According to HSE06 (relaxed in HSE06) + transition-state theory with r2SCAN prefactors, an O vacancy holding two H in amorphous In-Ga-Zn oxide (In:Ga:Zn = 3:1:2) (mean over sites) (remark: a learned potential made the glass; not checked against measurements; a larger cell would probably lower r2SCAN's barrier at most sites) has a log10 of the lowest-barrier hop's rate per second (charge 0, from two H on metals to H2, at 100 °C) of -2.1, a log10 of the lowest-barrier hop's rate per second (charge 0, from two H on metals to H2, at 250 °C) of 2.1 and a log10 of the lowest-barrier hop's rate per second (charge 0, from two H on metals to H2, at 400 °C) of 4.5.
According to r²SCAN, an O atom in an interstitial position near the boundary between monoclinic HfO2(001) and amorphous SiO2 (0.1 Å into the amorphous SiO2 from interface 2, bonded to 2 Si at charge 0, bonded to 2 Si at charge -2) (remark: one site in one model; shallow levels aren't counted; includes a wider rearrangement of the stack; the defect moves or rebonds away from this site; its depth differs with its charge) has a stable charge with the Fermi level at the VBM of monoclinic HfO2 of 0.00 e and a stable charge with the Fermi level at the CBM of monoclinic HfO2 of -2 e.
At the HSE06 ΔSCF on r2SCAN+rVV10 geometries level, an F atom (bonded to Si of the surface; 1.4 Å below the adsorbate-free surface's top heavy atom) of reacted SF4 (split into F2S (with no bond to the surface) and 2 × F (on Si)) on Si(100)-(2×1) with two Cl atoms per dimer, one at each end (coverage 0.85 per nm²) (remark: its lab check passed, but had no case like this; other products may be lower) shows a core-level F 1s binding energy (from the vacuum level of the adsorbate-free surface, calibrated to one measured line) of 691.52 eV.
According to RPBE ΔSCF on r2SCAN+rVV10 geometries, an N atom (bonded to 2 C and Si, and to Al of the surface) of intact adsorbed SiH3(NMe2) on adsorbate-free Al (111) facet (coverage 0.91 per nm²) (remark: not checked against measurements) has a core-level N 1s binding-energy shift (relative to N bonded to 2 C and Si in gaseous SiH3(NMe2), after adding the adsorbate-free surface's work function) of -0.16 eV.